First-principles data

Calculations on an isolated slab with 8 metal-atom layers built from bulk ferroelectric Pca21 HfO₂ in the (011) orientation (polar axis: c, substitution: 3 O → 2 N, substitutions per face per cell: 1, cell area: 37 Å²) with one-shot HSE06 on r²SCAN+rVV10 orbitals and geometries (remark: not checked against measurements; includes the effect of the field from its faces' net charge; the bare film is only metastable) yield a formation energy from the clean slab per 2 N substituted for 3 O (NH₃ consumed, H₂O released, negative if exothermic) of 3.615 eV.